BaZr2F10 in C2/c by r²SCAN -> bulk modulus 39 GPa
CsNpF5 in C2/c by r²SCAN -> NN Np–F separation 2.11 Å, NN Cs–F separation 2.94 Å
Ra2Cu2ThSe5 in C2/m by r²SCAN+rVV10 -> heat of formation -1.6 eV/atom
LaTiAlGe2 in I-4m2 by r²SCAN -> mean imaginary dielectric constant ε₂ due to interband transitions at wavelengths of 800 to 2500 nm 31
La6AuAs5 in C2/m by r²SCAN+rVV10 -> C46 18.4 GPa
Ba3SrBiO6 in R-3 by r²SCAN -> number of electrons in occupied 5p states per Ba atom 5.9, centre of gravity of the occupied Ba 5p states with respect to the top of the valence band -12.24 eV, number of electrons in occupied 6s states per Bi atom 1.4, centre of gravity of the occupied Bi 6s states with respect to the top of the valence band -9.56 eV, number of electrons in occupied 6p states per Bi atom 1.3, centre of gravity of the occupied Bi 6p states with respect to the top of the valence band -4.32 eV
YMg2Rh in Cmcm by r²SCAN -> real permittivity ε′ at 633 nm -3.2, imaginary part of the dielectric function at 633 nm 15
Mo(PO4)F in C2/m by r²SCAN+U -> mean Bader atomic volume of molybdenum 10.9 Å^3, mean Bader atomic volume of phosphorus 2.8 Å^3, mean Bader atomic volume of oxygen 15.7 Å^3, mean Bader atomic volume of fluorine 13.9 Å^3
Y2MnPt3Ge4 in P-4m2 by r²SCAN -> magnitude of the spin contribution to the manganese magnetic moment in the presence of SOC 3.72 μB
Li3Sm2TmSe6 in C2/m by r²SCAN -> electron effective mass mn* (density of states) 1.1 m0, electron effective density of states (Nc) at room temperature 3.1e+19 cm⁻³, energy separation to the next conduction band 0.53 eV, hole effective mass mh* 0.76 m0, mdh* 2.0 m0, VB effective density of states at room temperature 7.1e+19 cm⁻³
K3Ni2O4 in P21/m by r²SCAN+U -> magnetization 0.081 T
CsPu(SO4)2 in R-3 by r²SCAN+U -> net magnetization 0.4 μB per atom
RbNiNpSe3 in P21/m by r²SCAN+rVV10 -> mean Bader atomic volume of rubidium 27.6 Å^3, mean Bader atomic volume of nickel 13.7 Å^3, mean Bader atomic volume of neptunium 20.8 Å^3, mean Bader atomic volume of selenium 34.8 Å^3
benitoite-type TlGe3TaO9 by r²SCAN -> Vzz(Tl) 6.92 ×10²¹ V/m², quadrupole asymmetry parameter for thallium 0.00, Vzz(Ge) 4.86 ×10²¹ V/m², quadrupole asymmetry parameter for germanium 0.35, modulus of the germanium nuclear quadrupole coupling e²Qq/h 23.0 MHz, highest ν_NQR(Ge) 3.80 MHz
Ti2Ir9Zn in P4/mmm by r²SCAN (remark: metallic, and in good metals electrons carry most of the heat) -> B/G 2.18, longitudinal acoustic velocity 5.19 km/s, transverse sound velocity 2.77 km/s, average sound velocity 3.10 km/s, Debye temperature 380 K, minimum lattice thermal conductivity κ_min 1.0 W/(m K)
La6Au2CO in P21/c by r²SCAN (remark: metallic, and in good metals electrons carry most of the heat) -> B/G 2.83, longitudinal acoustic velocity 3.58 km/s, transverse sound velocity 1.75 km/s, average sound velocity 1.97 km/s, Debye temperature 198 K, minimum lattice thermal conductivity κ_min 0.45 W/(m K)
Mn2VO5 in C2/c by r²SCAN+U -> net magnetization 0.0 μB per atom
CsYCo2Br8 in C2/m by r²SCAN+U+rVV10 -> average net Bader charge per Cs atom 0.88 e, average net Bader charge per Y atom 2.10 e, average net Bader charge per Co atom 1.10 e, average net Bader charge per Br atom -0.65 e
EuIrIn4 in Cmcm by r²SCAN -> mean Bader atomic volume of europium 21.2 Å^3, mean Bader atomic volume of iridium 25.2 Å^3, mean Bader atomic volume of indium 23.9 Å^3
C16H18OS in P-1 by HSE -> theoretical direct gap Eg^dir 4.93 eV, theoretical band gap in the presence of spin-orbit coupling 4.91 eV
K3SbO4 in P2/c by r²SCAN shifted to the HSE06 gap -> refractive index n (λ → ∞) 1.73, electronic dielectric constant 3.01, index of refraction at 589 nm 1.76, optical birefringence (λ → ∞) 0.031, birefringence at 589 nm 0.036, Abbe coefficient 34
RbSr2PuO5 in Immm by r²SCAN+U -> heat of formation -2.9 eV/atom
SrLaON in Pmma by r²SCAN -> NN La–N separation 2.31 Å, NN La–O separation 2.49 Å, NN Sr–O separation 2.51 Å
Sr6AlIr2O12 in C2/m by r²SCAN -> partial DOS of Sr 4d states at EF per eV and Sr atom 0.010, partial DOS of Al 3p states at EF per eV and Al atom 0.002, partial DOS of Ir 5d states at EF per eV and Ir atom 0.33, partial DOS of O 2p states at EF per eV and O atom 0.036
Sc3CuAu2In3 in P-62m by r²SCAN -> NN Cu–In separation 2.65 Å, NN Au–In separation 2.84 Å, NN Sc–Au separation 2.92 Å
CsRbSe in Pnma by r²SCAN+rVV10 -> Vzz(Cs) 4.83 ×10²¹ V/m², quadrupole asymmetry parameter for cesium 0.43, modulus of the cesium nuclear quadrupole coupling e²Qq/h 0.400 MHz, highest ν_NQR(Cs) 0.084 MHz, Vzz(Rb) -2.33 ×10²¹ V/m², quadrupole asymmetry parameter for rubidium 0.69
LaCoAl4Si2 in P4/mmm by r²SCAN -> partial DOS of La 5d states at EF per eV and La atom 0.26, partial DOS of La 4f states at EF per eV and La atom 0.14, partial DOS of Co 3d states at EF per eV and Co atom 0.11, partial DOS of Al 3p states at EF per eV and Al atom 0.14, partial DOS of Si 3p states at EF per eV and Si atom 0.18
Sc4BiSb2Se in P2/m, Mössbauer signal from 121Sb nuclei by r²SCAN -> ⟨δ⟩ relative to InSb 1.45 mm/s
BaRuAl3 in Pm-3m by r²SCAN -> V/N 22 Å³/atom
Ti3Cu2Ga4 in C2/m by r²SCAN (remark: metallic, and in good metals electrons carry most of the heat) -> B/G 1.55, longitudinal acoustic velocity 6.00 km/s, transverse sound velocity 3.53 km/s, average sound velocity 3.92 km/s, Debye temperature 476 K, minimum lattice thermal conductivity κ_min 1.2 W/(m K)
SrRu(PO4)2 in C2/m by HSE -> theoretical direct gap Eg^dir 2.39 eV
Mn3Co in I4/mmm by r²SCAN -> dip position in the reflection spectrum 660 nm, reflectance at the dip 51 %